DFT results

Q: What does r2SCAN meta-GGA give for Ta4FeGa in P4/mcc?
A: The shear modulus G is 117 GPa and the Young's modulus (Y) is 294 GPa.